DFT results

When a C atom (in C4H10Al; bonded to 3 H and C; one of 2 alike) of the adsorbed product of the step N-H* + AlEt3 → N-AlEt2* + C2H6 on β-Si3N4(0001) with 6.0 NH2 and 6.0 NH per nm² (coverage 0.67 per nm²) is calculated with r2SCAN on r2SCAN+rVV10 geometries (remark: the product may have lower forms), the ground-state Bader charge of C is 0.01 e, the Bader charge of C with the core hole (hole charge included) is -1.07 e, the increase in the adsorbate's Bader electron population with the core hole (an overestimate of the charge transfer) is 0.11 and the highest minus lowest initial-state C 1s core-level shift (CLS) among like atoms is 0.05 eV.
We ran ωB97X-D3(BJ) on the product complex of the gas-phase reaction Al(CH3CH(CH3)O)(CH3)2 + Si(OCH3)(OSiH3)3 → Al(OSi(OSiH3)3)(CH3)2 + CH3CH(CH3)OCH3 (singlet; second reactant: a molecular model of a methoxy group; surface modeled: silica) and found that its S − ΣS(free reactants) at 298 K, 1 bar is -241.8 J/(mol K) and its total Hirshfeld charge of the reactant 1 fragment is 0.18 e.
We ran scalar-relativistic Hartree-Fock on a neutral Cl atom interacting with a neutral Nb atom in vacuum (lowest electronic state found, relative to the separated-atom limit) (remark: not checked against measurements) and found that its energy relative to the separated atoms at R = 0.25 Å is 7622.6 eV, its energy relative to the separated atoms at R = 0.3 Å is 5008.1 eV, its energy relative to the separated atoms at R = 0.35 Å is 3494.0 eV, its energy relative to the separated atoms at R = 0.4 Å is 2483.6 eV, its energy relative to the separated atoms at R = 0.45 Å is 1765.5 eV and its energy relative to the separated atoms at R = 0.5 Å is 1290.1 eV.
We ran DFT (PBEsol) on randomly placed Al vacancies in AlPd (No. 198) (6.2 defects per 100 lattice sites, i.e. 12% of the Al sublattice) and found that its DOS at EF is 0.37 states/(eV atom).
We ran r2SCAN+rVV10 on polar orthorhombic HfO2 (space group 29) with a cation-site Ce fraction of 6.25% ((111)-oriented film at 0% biaxial strain, single Hf30Ce2O64 special quasirandom structure) and found that its average dynamical charge of Ce, Born (transverse) is 5.46 e, its average dynamical charge of Hf, Born (transverse) is 5.24 e and its average dynamical charge of O, Born (transverse) is -2.63 e.
We ran transition-state theory on RPBE//r2SCAN+rVV10 on the etch step (*O)3Si(NH2) + HF(g) → (*O)3SiF + NH3(g) (HF replacing NH2) on α-cristobalite SiO2(101) at a single-silanol coverage of 4.9 groups/nm² (lateral cell size: 1.63 nm²) (remark: r2SCAN+rVV10 missed its lab check on barriers) and found that its base-10 logarithm of the reaction rate in s⁻¹ per unoccupied site, starting from the gaseous reactant at 1 Torr and 250 °C is -3.1, its base-10 logarithm of the reaction rate in s⁻¹ per unoccupied site, starting from the gaseous reactant at 1 Torr and 600 °C is -1.0, its log base 10 of the per-second reaction rate constant of the adsorbed species at 25 °C is -5.9, its log base 10 of the per-second reaction rate constant of the adsorbed species at 250 °C is 2.2 and its log base 10 of the per-second reaction rate constant of the adsorbed species at 600 °C is 6.4.
When the fcc Cu(111) / Si-terminated fluorite CoSi2(111) junction (bottom layer first, 9 lower to 4 upper surface cells, strain at most 0.5%, close-packed rows parallel) is calculated with r2SCAN + Landauer transport (remark: this method missed its lab check on sharp joins of pure metals; an idealized interface), the resistance–area product (RA) is 1.72 fΩ m², the ⟨R⟩ for electrons impinging from the bottom Cu lead is 67.7 %, the mean interface reflection probability for electrons from the upper CoSi2 is 56.0 % and the Landauer conductance per unit area is 0.3595 ×10¹⁵ S/m².
When a Si atom (in SiH; bonded to H, and to 4 Mo of the surface) of reacted SiHCl3 (split into SiH (on Mo) and 3 × Cl (on Mo)) on bare Mo(110) slab (coverage = 0.89/nm2) is calculated with RPBE ΔSCF on r2SCAN+rVV10 geometries (remark: its lab check passed, but had no case like this; other products may be lower), the Si 2p3/2 binding energy (referenced to the Fermi level, calibrated to one measured line) is 98.79 eV.
When the reaction Ir(Me-amd)(CO)2* + H* → Ir(CO)2* + HMe-amd* on Si-terminated IrSi(011) (axes b < a < c) (HMe-amd: N,N'-dimethylacetamidine, Me-amd: N,N'-dimethylacetamidinate) is calculated with r2SCAN+rVV10//rev-vdW-DF2 (remark: this method puts whole depositions too far uphill), the surface reaction energy ΔE, each adsorbate in its own cell is -0.57 eV.
When dissociation of adsorbed cyclo[C(CHCH3)CHCHCHCH] into cyclo[C(CHCH2)CHCHCHCH]* and H* on Ru(0001) is calculated with rev-vdW-DF2 (remark: this method missed its lab check), the forward barrier Ea,fwd, referenced to the adsorbed reactant is 0.56 eV and the ETS − E(gas-phase reactant) is -3.20 eV.
We ran PBE0-D3(BJ) on the gas-phase reaction Nb(NtBu)(NMe2)3 → Nb(NtBu)(NMe2)2 + NMe2 and found that its d(Nb-N) to the leaving ligand in the reactant is 2.001 angstrom, its total Wiberg-Mayer bond order to the leaving ligand is 0.90, its relaxed force constant of the breaking bond is 301 N/m, its net charge on the dissociating ligand in the undissociated reactant from Bader analysis is -0.53 e and its vertical electronic dissociation energy (unrelaxed fragments) is 373 kJ mol⁻¹.
When the reaction O-H* + Ru(tmm)(CO)3 → O-Ru(CO)3(tmm·H)* (Ru(tmm)(CO)3 = tricarbonyl(trimethylenemethane)ruthenium) at a full inhibitor layer of pyridine (bound by pyridine + H* → C5H6N*; 1.4 per nm²), less one molecule per cell, on amorphous TiO2 with 4.1 OH per nm² (1.46 nm² cell, gas at 10 Pa) is calculated with transition-state theory on optB88-vdW//r2SCAN+rVV10 (remark: not checked against measurements; one patch of a glass that a learned potential made; with estimated vibrations), the Arrhenius activation energy of the reaction from the adsorbed state at 250 °C is 0.80 eV, the log10 k_fwd (k_fwd in s⁻¹, adsorbed reactant) at 250 °C is 5.0, the common logarithm of the rate coefficient for the reverse process (per second) at 250 °C is 2.5 and the log₁₀ of the forward reaction rate per surface site (s⁻¹) at 250 °C, back reaction ignored is -1.6.
When a Ga atom (bonded to 4 O; 2.81 Å from the defect) at interstitial H (charge +1; as a hydroxyl; nearest metals In at 2.4 Å, In at 2.7 Å, Zn at 2.8 Å, Ga at 2.8 Å and In at 2.9 Å) in amorphous InGaZnO4 is calculated with r2SCAN meta-GGA (remark: such values missed their lab check; a learned potential made the glass), the C_Q(⁷¹Ga) is 10.0 MHz and the EFG asymmetry parameter η is 0.82.
We ran PBE0-D3(BJ) on r2SCAN+rVV10 geometries on one Kr atom in amorphous SiCN:H dielectric whose H atomic fraction is 21% (represented by Si46N32C26H28) (remark: not checked against measurements; the glass is a bond-switching model) and found that its median percolation barrier for permeation through 5 glass cells, each measured from the free gas is 3.23 eV.
We ran rev-vdW-DF2//r2SCAN+rVV10 on the reaction Ge2H6(g) → GeH3* + GeH3* (dissociative adsorption) at neighbouring atoms of two dimers in one row (bare Si and bare Si) on 2×1-reconstructed Si(001), otherwise H-terminated (2.36 nm² simulation cell) (remark: r2SCAN+rVV10 missed its lab check on barriers; a lower path may exist) and found that its transition-state energy relative to the adsorbed state is 0.31 eV, its apparent activation energy (TS relative to the separated reactants) is -0.13 eV, its Ea,rev is 2.58 eV and its ΔE‡_overall, largest rise from any state to a subsequent one is 0.31 eV.
We ran r2SCAN meta-GGA on a Zn atom (bonded to 5 O; to 4 O without the defect; 3.07 Å from the defect) at an O vacancy (charge +2; the missing O was bonded to 2 In and 2 Zn; nearest metals Zn at 2.3 Å, In at 2.5 Å, In at 2.7 Å, Zn at 3.1 Å and Zn at 3.2 Å) in amorphous In-Zn-O with In:Zn = 1:1 (remark: such values missed their lab check; a learned potential made the glass) and found that its nuclear quadrupole coupling constant C_Q of ⁶⁷Zn is 13.2 MHz and its EFG asymmetry parameter η is 0.66.
We ran scalar-relativistic r2SCAN on a neutral Ca atom interacting with a neutral Os atom in vacuum (lowest electronic state found, relative to the separated-atom limit) (remark: not checked against measurements) and found that its energy relative to the separated atoms at R = 0.3 Å is 8651.4 eV, its energy relative to the separated atoms at R = 0.35 Å is 5789.5 eV, its energy relative to the separated atoms at R = 0.4 Å is 3979.7 eV, its energy relative to the separated atoms at R = 0.45 Å is 2792.6 eV, its energy relative to the separated atoms at R = 0.5 Å is 2008.6 eV and its energy relative to the separated atoms at R = 0.6 Å is 1110.0 eV.
We ran DD-r2SCAN on cobalt in an interstitial position in baddeleyite-type HfO2 (net magnetization 1 μB (q = +2), 2 μB (q = +1)) and found that its generalized coordinate change ΔQ, charge states +2/+1 is 2.15 amu^½ Å and its maximum atomic displacement between charge states +2 and +1 is 0.15 angstrom.
When an SnS-type monolayer of SnS (at +4% biaxial strain, relaxed from a polar start) is calculated with r2SCAN meta-GGA (remark: not checked against measurements), the lattice parameter in the armchair direction is 4.664 angstrom, the zigzag-direction cell parameter is 4.104 angstrom, the distance between the top and bottom atomic planes is 2.86 angstrom, the off-center displacement of the metal ions along the armchair axis is 0.642 angstrom, the in-plane 2D electric polarization is 395 pC/m and the metal-ion effective charge averaged over its polar off-centering is 3.7 e.
When Ge–O bond rupture in Ge(OH)3-OH on reaction with H3PO4 in aqueous medium (microsolvated by 3 extra waters, 1 mol/L etchant, associative route) is calculated with ωB97M-V/C-PCM//B3LYP-D4 (remark: this method missed its lab check; the change with temperature is unreliable), the lg(k/s⁻¹) per bond from Eyring theory at 80 °C and c(etchant) = 1 mol/L is 7.4 and the lg(k/s⁻¹) per bond from Eyring theory at 160 °C and c(etchant) = 1 mol/L is 6.4.
We ran r2SCAN meta-GGA on a lanthanum dopant on a boron site in cubic BN and found that its number of unpaired electrons in the +2 charge state is 0.0, its number of unpaired electrons in the +1 charge state is 1, its number of unpaired electrons in the 0 charge state is 0.0 and its on-site magnetic moment of La in the +1 charge state, integrated over the PAW sphere is 0.18 Bohr magnetons.
When a regular Si-N bond near the interface of nitrided SiO2 on 4H-SiC(11-20) (0.8 Å into the 4H-SiC from interface 1, total charge 0, reaction: Si-N + H2 → Si-H + H-N) is calculated with RPBE (remark: one path at one site in one model; not checked against measurements), the energy of the initial state with respect to the neutral site plus free H2 is 0.56 eV, the transition-state energy, ETS, with the bare neutral site and H2 in the gas phase as the energy zero is 2.64 eV and the final-state energy on the reaction path, measured from the unreacted neutral site and isolated H2 is 1.87 eV.
We ran transition-state theory on rev-vdW-DF2//r2SCAN+rVV10 on WF6 adsorbed on a full inhibitor layer of aniline (bound by aniline → C6H6N* + ½ H2; 4.5 per nm²) on clean TiN(100) (supercell area 1.78 nm², p_gas = 10 Pa) (remark: not checked against measurements; with estimated vibrations) and found that its log10 θ_mol,eq (fractional, non-reactive) at 400 °C is -8.9.
When Co(C2H4)Cl adsorbed on Al/Co-terminated CoAl(110) is calculated with rev-vdW-DF2, the minimum adsorbate–surface Co–Al distance is 2.27 angstrom, the shortest Co_ads–Co_surf distance is 2.51 angstrom, the minimum adsorbate–surface C–Co distance is 2.05 angstrom, the minimum adsorbate–surface C–Al distance is 2.24 angstrom, the minimum adsorbate–surface H–Co distance is 1.81 angstrom and the minimum adsorbate–surface Cl–Co distance is 2.29 angstrom.